{"formula": "beta-silicon nitride", "case": "iron interstitial (Fe_{i}), net magnetization 3 μB (q = -1), 2 μB (q = -2), metastable geometry for q = -1", "xc": "DD-r2SCAN", "remark": "a lower electronic state was found; the carrier changes its orbital on the way; such barriers missed their lab check, and real ones can be far lower", "Marcus capture barrier (electron capture at charge -1) [eV]": 0.07}
{"formula": "TiN (titanium nitride)", "sg": "Fm-3m", "case": "compression ∥ [100], all other σij = 0", "xc": "DFT (r2SCAN)", "remark": "past the first instability in r2SCAN", "distance between the Ti-N neighbours that the load stretches most (at 14% compressive strain) [Å]": 2.185, "distance between the Ti-N neighbours that the load stretches most (at 16% compressive strain) [Å]": 2.199, "distance between the Ti-N neighbours that the load stretches most (at 18% compressive strain) [Å]": 2.219, "distance between the Ti-N neighbours that the load stretches most (at 20% compressive strain) [Å]": 2.235, "distance between the Ti-N neighbours that the load stretches most (at 22% compressive strain) [Å]": 2.253, "distance between the Ti-N neighbours that the load stretches most (at 24% compressive strain) [Å]": 2.278}
{"formula": "clean Cu(111) surface", "case": "reaction [CH2O3S]H* + RuO4 → [CH2O3S]ORuO2(OH)* at a full inhibitor layer of methanesulfonic acid (bound by MeSO3H → CH3SO3* + ½ H2; 5.4 per nm²), 1.48 nm² of surface per supercell", "xc": "r2SCAN+rVV10", "remark": "not checked against measurements; an unconfirmed saddle; the reference layer relaxed to a lower form", "transition-state energy (relative to the separated reactants) [eV]": 0.74}
{"formula": "H-covered Si(001)-2×1", "case": "band of the Ge-H stretch of GeH2 bonded to two Si (the higher in wavenumber of 2 such; one mode per cell) at the reacting site before the step H* + H* → H2(g) (with one atom from each of two neighbouring top atoms that aren't dimerised (SiH-H and GeH-H); each site atom also has an outer H), 2.4 nm² cell", "xc": "r2SCAN+rVV10", "remark": "not checked against measurements; this method's intensities are noisy on Si and Ge, and weak ones by twofold or more", "infrared intensity (per cell, field normal to the surface) [km/mol]": 9.4}
{"formula": "the reaction COH* → CO* + H* on Sc/Si-terminated ScSi(010) (axes c < a < b)", "xc": "harmonic transition-state theory on rev-vdW-DF2", "remark": "this method missed its lab check on barriers; the program warned about an electronic state", "log10 of the forward rate constant in s⁻¹ (200 °C)": 8.8, "log10 of the forward rate constant in s⁻¹ (300 °C)": 9.5, "log10 of the forward rate constant in s⁻¹ (400 °C)": 10.0, "log10 of the backward rate constant in s⁻¹ (300 °C, per site at unit coverages)": -3.7}
{"formula": "pristine mixed-dimer-terminated GaP(001)-2×4", "case": "neutral C atom on P's site, slab model with a 2.36 nm² lateral cell", "xc": "r2SCAN+rVV10", "remark": "this method missed its lab check; includes a rearrangement of the surface", "segregation energy from the seventh atomic layer to the top atomic layer (negative if favourable) [eV]": 0.63}
{"formula": "ZnO (P63mc) with F on 2.08% of the O sites (8.8×10²⁰ cm⁻³)", "case": "periodic array of neutral dopants, at the undoped r2SCAN lattice, no spin-orbit coupling", "xc": "DFT (r2SCAN)", "remark": "the same calculation in HSE06 missed its lab check", "Fermi level above the valence band edge [eV]": 2.243, "rise of the absorption edge [eV]": 1.127, "optical effective mass of the electrons [m_e]": 0.440, "unscreened plasma energy [eV]": 1.66}
{"formula": "gaseous ZnCl2(OMe2)⁻", "case": "doublet, in loosely held pieces, anion of: dichloro(dimethyl ether)zinc", "xc": "ωB97X-D3(BJ)", "Hirshfeld charge on the Zn atom [e]": 0.05, "Hirshfeld charge on each Cl atom [e]": -0.46, "Hirshfeld spin population on the Zn atom": 0.80, "Hirshfeld spin population on each Cl atom": 0.10}
{"formula": "ClF3 adsorbed on hydroxylated monoclinic HfO2(-111), with 2.3 terminal OH and 2.3 bridging OH per nm²", "case": "coverage 0.76 per nm², intact", "xc": "r2SCAN+rVV10", "remark": "partly dissociated, with a bond stretched by over 18%; at best metastable, as a reacted form is lower in r2SCAN+rVV10", "deformation energy of the surface [eV]": 0.91, "deformation energy of the adsorbate [eV]": 1.20, "interaction energy of the deformed adsorbate and surface [eV]": -4.22, "nonlocal dispersion term of the adsorption energy [eV]": -0.32, "zero-point energy change on adsorption [eV]": 0.03, "highest harmonic wavenumber of the adsorbate [cm-1]": 586}
{"formula": "Al vacancy on Al-terminated θ-CuAl2(211)", "case": "unreconstructed, termination with the lowest surface energy", "xc": "r2SCAN + transition-state theory with r2SCAN vibrations", "remark": "this method missed its lab check on pure metals' adatoms; this ideal face wouldn't be stable in equilibrium", "log10 of the defect's own diffusion coefficient in cm²/s at 300 °C (along [-111])": -5.3, "log10 of the surface mass-transport diffusivity δD in cm³/s at 100 °C (along [-111], stoichiometric crystal)": -20.5, "log10 of the surface mass-transport diffusivity δD in cm³/s at 300 °C (along [-111], stoichiometric crystal)": -16.7, "log10 of the surface mass-transport diffusivity δD in cm³/s at 400 °C (along [-111], stoichiometric crystal)": -15.6}
{"formula": "reaction Ru(C6H6)* → Ru(cyclo[CCHCHCHCHCH])* + H* on Ru(10-15)", "xc": "harmonic transition-state theory on optB88-vdW//rev-vdW-DF2", "remark": "the same calculation in rev-vdW-DF2 missed its lab check on barriers; the barrier may be too low, as DFT didn't follow the whole path", "log10 of the forward rate constant in s⁻¹ (200 °C)": 4.0, "log10 of the forward rate constant in s⁻¹ (300 °C)": 5.5, "log10 of the forward rate constant in s⁻¹ (400 °C)": 6.7, "log10 of the backward rate constant in s⁻¹ (300 °C, per site at unit coverages)": 5.3}
{"formula": "a-SiO2 (4.1 OH/nm²)", "case": "MoO2Br2 adsorbed on a full inhibitor layer of (dimethylamino)trimethylsilane (bound by SiMe3(NMe2) + H* → SiC3H9* + C2H7N; 2.8 per nm²), less one molecule per cell,, 1.45 nm² supercell, gas pressure 10 Pa", "xc": "transition-state theory on rev-vdW-DF2//r2SCAN+rVV10", "remark": "not checked against measurements; one patch of a glass that a learned potential made; the slab has a lower form; with estimated vibrations", "log10 of the equilibrium fractional coverage by the intact molecule, ignoring reactions (400 °C)": -10.4}
{"formula": "third transition state in the aqueous cleavage of the Si-Si bond of Si(OH)3-SiH3 (a cluster model of silicon) by NH3", "case": "3 further explicit waters, etchant at 1 mol/L, associative path; at this point: H transfer", "xc": "B3LYP-D4/C-PCM", "Si-Si distance (bond to the leaving group) [Å]": 4.188, "magnitude of the imaginary frequency [cm-1]": 927}
{"formula": "the gas-phase dissociative ionization e⁻ + IrMe(CO)2 → IrMe(CO)⁺ + CO + 2 e⁻", "xc": "ωB97M-V//ωB97X-D3(BJ)", "remark": "not checked against measurements", "thermochemical threshold energy at 0 K [eV]": 9.75}
{"formula": "the gas-phase reaction SeEt2 → SeHEt + C2H4", "xc": "ωB97M(2)//PBE0-D3(BJ)", "remark": "not checked against measurements", "activation enthalpy at 298 K (one step) [kJ/mol]": 265.1}
{"formula": "atomic O on the Co/Si-terminated CoSi(100) surface", "case": "1.3 O atoms/nm², most stable site", "xc": "rev-vdW-DF2", "largest displacement of a host atom [Å]": 0.32, "strain energy of the host lattice [eV]": 0.33}
{"formula": "polar orthorhombic (Pca21) ZrO2 with Ce on 9.38% of the cation sites", "case": "0 GPa, one Zr29Ce3O64 quasirandom supercell, lowest of the unconstrained ferroelectric switching paths found, 32 formula units", "xc": "HSE06 on r2SCAN+rVV10 geometries", "remark": "not checked against measurements", "switching barrier [meV per formula unit]": 24.6}
{"formula": "gaseous ZnMe(SMe)⁺", "case": "doublet, cation of: (methanethiolato)(methyl)zinc", "xc": "ωB97X-D3(BJ)", "Hirshfeld charge on the Zn atom [e]": 0.60, "Hirshfeld charge on the methyl ligand [e]": -0.07, "Hirshfeld charge on the methanethiolato ligand [e]": 0.47, "Hirshfeld spin population on the Zn atom": 0.04, "Hirshfeld spin population on the methyl ligand": -0.01, "Hirshfeld spin population on the methanethiolato ligand": 0.97}
{"formula": "reaction of the SiO2 model cluster Si(OSiH3)2(OH)-OSiH3 with HF2⁻ and NH4⁺ in water that breaks the Si–O bond", "case": "associative reaction path, 1 M etchant as a preformed complex, 3 added explicit waters", "xc": "ωB97M-V/C-PCM//B3LYP-D4", "remark": "this method missed its lab check", "Gibbs energy of the reactant complex relative to the separated reactants (25 °C) [kJ/mol]": 24.6, "Gibbs energy of the first transition state relative to the separated reactants (Si-F forms, 25 °C) [kJ/mol]": 59.6, "Gibbs energy of the first intermediate relative to the separated reactants (adduct, 25 °C) [kJ/mol]": 39.8, "Gibbs energy of the second transition state relative to the separated reactants (H transfer, 25 °C) [kJ/mol]": 49.9, "Gibbs energy of the second intermediate relative to the separated reactants (adduct, 25 °C) [kJ/mol]": 43.1, "Gibbs energy of the third transition state relative to the separated reactants (Si-O breaks, 25 °C) [kJ/mol]": 50.2}
{"formula": "one Ne atom on free-standing graphene with a six-atom hole (one ring)", "xc": "transition-state theory on r2SCAN+rVV10", "remark": "not checked against measurements; rough, by a factor of ten or more; no tunnelling", "log10 of the rate of crossing the barrier through the sheet in s⁻¹ (per opening, from the gas at 1 bar, 25 °C)": 5.7, "log10 of the prefactor for crossing the barrier through the sheet in s⁻¹ (per opening, from the gas at 1 bar, 25 °C)": 6.8, "log10 of the rate of crossing the barrier through the sheet in s⁻¹ (per opening, from the gas at 1 bar, 400 °C)": 6.5, "log10 of the prefactor for crossing the barrier through the sheet in s⁻¹ (per opening, from the gas at 1 bar, 400 °C)": 7.0}
{"formula": "melt-quenched amorphous InGaZnO4 (quench rate 3 K/ps)", "case": "Ga atom (with a share of the trapped electrons; neighbours O at 1.86, 1.88 and 2.18 Å; nearest metal Zn at 2.44 Å; 1.67 Å from the defect) at an O vacancy holding one H (charge -1; as H on metal; the missing O was bonded to 1 In, 1 Ga and 2 Zn; nearest metals Ga at 1.7 Å, Zn at 1.9 Å, In at 2.4 Å, Zn at 2.5 Å and Ga at 3.5 Å)", "xc": "DFT (r2SCAN)", "remark": "a learned potential made the glass; it may ionize in a larger cell; metals trap two of the electrons, and in HSE06 such forms are almost never as stable as charge +1", "gain of s electrons in the atom's sphere (relative to the same atom without the defect)": 0.14}
{"formula": "gaseous Ge(SH)", "case": "name: (sulfanyl)germanium", "xc": "ωB97M-V//ωB97X-D3(BJ)", "change in the cation's energy on relaxing from the neutral's geometry [eV]": -0.06, "change in the anion's energy on relaxing from the neutral's geometry [eV]": -0.17}
{"formula": "self-trapped holes (a peroxide at charge +2) in amorphous Ga2O3", "case": "on atoms within a few Å of an O site at the top of the valence band, originally bonded to Ga at 1.87 Å, Ga at 1.98 Å, Ga at 2.07 Å", "xc": "DFT (r2SCAN)", "remark": "a learned potential made the glass; not checked against measurements, and a related check on crystals missed; a single hole may be bound too weakly; one site in one model", "effective correlation energy U [eV]": -0.11}
{"formula": "the gas-phase dissociative ionization e⁻ + CF2Cl2 → CF2Cl + Cl⁺ + 2 e⁻", "xc": "r2SCAN-D4//ωB97X-D3(BJ)", "thermochemical threshold energy at 0 K [eV]": 16.34}
{"formula": "Si-terminated (210) surface of HfSi (indexed with b < c < a) with a layer of adsorbed N atoms", "case": "slab area 1.07 × 10⁻¹⁴ cm² per cell", "xc": "RPBE//rev-vdW-DF2", "remark": "not checked against measurements; the surface itself rearranges; lies above a mixture of thinner and denser layers in rev-vdW-DF2; may be far too high, as forms that rebuild the surface were set aside", "mean formation energy per adsorbate (15.0 per nm², against N2(g)) [eV]": -0.60}
{"formula": "reaction Ir(C2H4)2Cp(g) + Al(CH3)3(g) → IrAl(s) + CpH(g) + 2 C2H4(g) + 2/3 C2H2(g) + 5/3 CH4(g)", "xc": "r2SCAN+rVV10//rev-vdW-DF2", "remark": "this method missed its lab check, putting depositions too far uphill", "electronic reaction energy [eV]": -0.89, "reaction free energy with each gas at 1 bar (200 °C) [eV]": -3.05, "reaction free energy with each gas at 1 bar (300 °C) [eV]": -3.47, "reaction free energy with each gas at 1 bar (400 °C) [eV]": -3.88}
{"formula": "orthorhombic (oIII, Pca2_1) Hf0.5Zr0.5O2 with 3.12% of its oxygen sites left vacant without charge compensation", "case": "(111) thin film under -2% epitaxial strain, equal biaxial, one Hf16Zr16O62 SQS supercell, single-domain, Cartesian 1 along the longest lattice vector of the polar cell, 3 along +P with fluorite as the zero of polarization", "xc": "r2SCAN+rVV10", "remark": "not checked against measurements", "elastic constant C11 [GPa]": 426, "elastic constant C22 [GPa]": 399, "elastic constant C33 [GPa]": 342, "elastic constant C23 [GPa]": 129, "elastic constant C13 [GPa]": 132, "elastic constant C12 [GPa]": 183}
{"formula": "amorphous indium gallium oxide with an atomic In:Ga ratio of 3:1", "case": "In atom (bonded to 6 O; 2.62 Å from the defect) at interstitial H (charge -1; as a hydroxyl; nearest metals In at 2.6 Å, In at 2.6 Å, In at 2.6 Å, In at 2.8 Å and In at 3.1 Å)", "xc": "DFT (r2SCAN)", "remark": "such values missed their lab check, which had only other elements; a learned potential made the glass; it may ionize in a larger cell; metals trap two of the electrons, and in HSE06 such forms are almost never as stable as charge +1; includes a lasting rearrangement of the glass", "quadrupole coupling C_Q of ¹¹⁵In [MHz]": -148, "field-gradient asymmetry η": 0.83}
{"formula": "α-quartz germanium dioxide", "sg": "P3_121", "case": "phosphorus incorporated on the germanium sublattice (P_{Ge})", "xc": "r2SCAN with HSE06 band edges", "remark": "a further charge may be stable; this method missed its lab check", "highest stable charge [e]": 1, "lowest stable charge [e]": 0.00}
{"formula": "amorphous indium zinc oxide with an atomic In:Zn ratio of 5:1", "case": "O atom (bonded to 2 In and 2 Zn at 1.98 to 2.18 Å), sample 1, generated by quenching, no defect introduced", "xc": "LAK on r2SCAN geometries", "remark": "such values missed their lab check; a learned potential made the glass; the sign means little, as η is near 1", "quadrupole coupling C_Q of ¹⁷O [MHz]": 1.98}
{"formula": "W", "sg": "Im-3m", "case": "free-standing 1.75 nm thick (100) film, 11 atomic layers", "xc": "RPBE on rescaled r2SCAN geometries", "remark": "not checked against measurements", "excess energy over the bulk crystal (0 K) [eV/atom]": 0.444, "excess energy per nominal surface area (0 K) [J/m²]": 3.83}
{"formula": "gas-phase dissociative electron attachment e⁻ + TiCl3(OEt) → TiCl2(OEt) + Cl⁻", "xc": "PBE0-D3(BJ)//ωB97X-D3(BJ)", "remark": "not checked against measurements", "thermochemical threshold energy at 0 K [eV]": 0.44}